Computed values

In3Ga3P4Sb2 in P1, neutral Ga vacancy (next to 1 In, 1 P and 2 Sb), 36-atom cell by HSE -> average DOS within approximately ±0.4 eV of the Fermi level 0.219 states/eV per atom
Mg₃Si₂ in No. 127, neutral Mg interstitial, supercell of 40 atoms by HSEsol -> average DOS within approximately ±0.4 eV of the Fermi level 0.265 states/eV per atom
C₆Nb₄TaTi in No. 1 by LDA -> average DOS within approximately ±0.4 eV of the Fermi level 0.342 states/eV per atom
N₂WZr in No. 187 by r²SCAN (remark: doubtful) -> average DOS within approximately ±0.4 eV of the Fermi level 0.364 states/eV per atom
NiAs-type ScTe in P63/mmc, Hf substituting for Sc, 1 in 24 by HSE12s -> average DOS within approximately ±0.4 eV of the Fermi level 0.556 states/eV per atom
CN₂Zr₃ in No. 187, P substitutional on N (site 1 of 2), 1/12 substitution by HSE12s (remark: doubtful: the average over energy may be far from the value at the Fermi level itself, and can even change the other way) -> average DOS within approximately ±0.4 eV of the Fermi level 0.224 states/eV per atom
AuRu₂Y₃ in No. 123 by HISS -> average DOS within approximately ±0.4 eV of the Fermi level 0.393 states/eV per atom
As₇SbSc₁₀Se₂ in No. 6 by GGA-PBEsol -> average DOS within approximately ±0.4 eV of the Fermi level 0.275 states/eV per atom, formation energy referenced to the I4/m phases of Sc₅Sb₄Se and Sc₅As₄Se 12.55 meV/atom
AlZn₃Zr₄ in No. 123 by optB88-vdW -> average DOS within approximately ±0.4 eV of the Fermi level 0.735 states/eV per atom
Al₅Co₆Ti in No. 65, neutral Al-on-Co antisite defect (next to 7 Al and 1 Ti), supercell of 36 atoms by GGA-PBEsol -> average DOS within approximately ±0.4 eV of the Fermi level 0.557 states/eV per atom, spin polarization near the Fermi level 12.27 %, total magnetic moment per cell 3.081 μ_B, maximum local spin moment 0.321 μ_B
Sc6AsP2Sb3 in C2/m, neutral O interstitial, 36-atom cell by HSE03 -> average DOS within approximately ±0.4 eV of the Fermi level 0.189 states/eV per atom
kotulskite (palladium monotelluride), Li substitutional on Pd, 1/16 substitution by GGA-PBEsol -> average DOS within approximately ±0.4 eV of the Fermi level 0.497 states/eV per atom
Al₄C₃NTi₈ in No. 10, neutral N interstitial, supercell of 32 atoms by HSE -> average DOS within approximately ±0.4 eV of the Fermi level 0.274 states/eV per atom
NSc₂Y in No. 166, neutral Y vacancy, supercell of 36 atoms by r²SCAN -> average DOS within approximately ±0.4 eV of the Fermi level 0.914 states/eV per atom
Ni₂Ti₁₃ in No. 2 by r²SCAN -> average DOS within approximately ±0.4 eV of the Fermi level 1.168 states/eV per atom
ThSi2-type yttrium disilicide, K substitutional on Y, K doping level: 10% by HSE -> average DOS within approximately ±0.4 eV of the Fermi level 0.346 states/eV per atom
cubic spinel copper(II) chromite, neutral H interstitial defect, supercell of 28 atoms by LDA -> average DOS within approximately ±0.4 eV of the Fermi level 0.521 states/eV per atom, spin polarization near the Fermi level 94.17 %, total magnetic moment per cell 21 μ_B, maximum local spin moment 2.607 μ_B
Co₁₁Pd₃ in No. 156, Zn substitutional on Co (site 9 of 11), Zn doping level: 9.09% by HSE -> average DOS within approximately ±0.4 eV of the Fermi level 0.253 states/eV per atom, spin polarization near the Fermi level -9.15 %, total magnetic moment per cell 21.95 μ_B, maximum local spin moment 2.344 μ_B
La₂RhSi₃ in No. 191 by AM05 -> average DOS within approximately ±0.4 eV of the Fermi level 0.482 states/eV per atom
GeLaNNi in No. 129, neutral La vacancy, supercell of 32 atoms by r2SCAN+rVV10 -> average DOS within approximately ±0.4 eV of the Fermi level 0.408 states/eV per atom
ZrTi4NbN6 in P3m1 by HISS -> average DOS within approximately ±0.4 eV of the Fermi level 0.317 states/eV per atom
Y2Ni3AlSi4 in P-4m2, neutral Si vacancy (site 1 of 3), 30-atom cell by GGA-PBEsol -> average DOS within approximately ±0.4 eV of the Fermi level 0.396 states/eV per atom
AgAu₂InMg₂Y₃ in No. 8, Pd substitutional on Au, 1/6 substitution by r2SCAN+SOC -> average DOS within approximately ±0.4 eV of the Fermi level 0.616 states/eV per atom
RuSn2 in I4/mcm, Bi substituting for Ru, 25% Bi by GGA-PBEsol -> average DOS within approximately ±0.4 eV of the Fermi level 0.466 states/eV per atom